Computed values

According to DFT (LDA), a sheet of Zr3TeSeS4 has an ionization potential (IP) of 5.9 eV.
According to DFT-PBEsol, a two-dimensional structure of USbAsO6 (remark: doubtful) has an ionization potential (IP) of 6.3 eV.
According to HSEsol, a two-dimensional structure of ordered SnSe0.75Te0.25 (lattice parameters set to Ge4Se3Te values) (remark: doubtful: the cells may differ in a second way, such as a distortion that only some of them made, so their differences needn't come from the stated change) has an ionization potential (IP) of 3.8 eV.
At the MS2 level, a two-dimensional structure of WMo2S6 (in-plane εxx = εyy = +4.5%) shows an ionization potential (IP) of 5.8 eV.
According to HSEsol, a sheet of FeOCl (remark: not the ground state; doubtful: this k-mesh is coarse for a metal) has an ionization potential (IP) of 8.4 eV.
At the v2-sregTM level, a two-dimensional structure of ZrSn3Se8 shows an ionization potential (IP) of 6.0 eV.
According to DFT (r2SCAN), a two-dimensional structure of GeSSe (lattice parameters set to SnSSe values) (remark: doubtful) has an ionization potential (IP) of 7.0 eV.
At the hybrid DFT (HSE06) level, a two-dimensional structure of InCl3 (indium(III) chloride) (lattice parameters set to InBr3 values) shows an ionization potential (IP) of 9.2 eV.
According to DFT (LDA), a sheet of Ge2Bi2Se5 has an ionization potential (IP) of 5.7 eV.
At the hybrid DFT (HSE06) level, a sheet of Hf4ZrSe10 (+1.5% biaxial strain in its plane) shows an ionization potential (IP) of 6.3 eV.
At the DFT (r2SCAN) level, a two-dimensional structure of SnSe (tin monoselenide) (remark: doubtful: it relaxed to a cell whose proportions differ from the given one's by over 8%) shows an ionization potential (IP) of 4.7 eV.
At the DFT-PBEsol level, a two-dimensional structure of ordered Sb2S1.5Se1.5 (in-plane εxx = εyy = +1%) (remark: doubtful) shows an ionization potential (IP) of 5.5 eV.
At the DFT (r2SCAN) level, a two-dimensional structure of ordered NaBr0.5I0.5 (lattice parameters set to Ag2BrI values) (remark: doubtful) shows an ionization potential (IP) of 6.2 eV.
According to PBEsol+D3(BJ), a sheet of AsSbSeTe2 (remark: doubtful) has an ionization potential (IP) of 5.3 eV.
According to DFT (LDA), a two-dimensional structure of ScGeBiTe4 (in-plane εxx = εyy = +1.5%) (remark: doubtful) has an ionization potential (IP) of 6.0 eV.
At the DFT (r2SCAN) level, a two-dimensional structure of ordered As2S1.5Te1.5 (in-plane εxx = εyy = -1.5%) (remark: doubtful) shows an ionization potential (IP) of 5.9 eV.